Within r2SCAN+rVV10, the band of the free N-H stretch of hydrogen-bonded NH2 bonded to Al (one mode per cell) at the reacting site before the step N-H* + N-Hf(NH2)3* → (N)2Hf(NH2)2* + NH3 (earlier: HfCl4 binds at N-H and loses Cl as HCl, then NH3 replaces the grafted group's Cl with NH2, releasing HCl (three times)) on (10-10) surface of AlN with one NH2 group bonded to each outermost aluminum and one hydrogen atom to each outermost nitrogen (0.9 nm² cell) is found to have a mean length of the stretching bonds of 1.010 Å and a Cartesian force constant between the bond's two atoms (along the bond) of 42.3 eV/Å².